Simulation summary

compound, theory, remark, result
V_W–Vac_S defect complex in free-standing monolayer 2H-WS2, r²SCAN+rVV10, not checked against measurements, "formation energy when neutral (from bcc V, bcc W and α-S) 2.93 eV"
Se-site P in free-standing 2H-WSe2 single layer, HSE06, "a lower bound, as the guest's own compounds aren't counted; not checked against measurements", "zero-charge formation energy under tungsten-rich conditions, with phosphorus from black phosphorus 0.60 eV; zero-charge formation energy under selenium-rich conditions, with phosphorus from black phosphorus 1.58 eV"
H-adatom-decorated Nb_Mo in isolated 1L 2H-MoTe2, r²SCAN+rVV10, the same atoms are lower as another defect; not checked against measurements, "formation energy when neutral (from bcc Nb, H2 gas and bcc Mo) -0.11 eV"
C on S's site beside C on S's site in the same plane in free-standing monolayer 2H-MoS2, HSE06, "a lower bound, as the guest's own compounds aren't counted; not checked against measurements", "neutral formation energy, Mo-rich, with C from graphite 5.01 eV; neutral formation energy, S-rich, with C from graphite 7.94 eV"
single P atom adsorbed on a suspended 2H-MoSe2 monolayer, HSE06, the same atoms are lower as another defect; not checked against measurements, formation energy when neutral (from black P) 3.11 eV